Computed values

- monoclinic HfO2 (P21/c), Cd on Hf's site, net spin 1 μB at charge -1 and 0 μB at charge -2: HISS (remark: one charge is never the lowest (negative U)) mass-weighted displacement ΔQ between the charge states (-1/-2) 3.44 amu^½ Å, largest displacement of an atom between the charge states (-1/-2) 0.17 Å